Calculated properties

Ru2CuNiAl4 in P4mm
functional: PET-OMat-S (machine-learned potential)
atomic volume: 13.2 Å³/atom

AuGa2PSe2 in I-4m2
functional: PET-OMAD-S (machine-learned potential)
remark: without LO-TO splitting
ω_max(Γ): 342 1/cm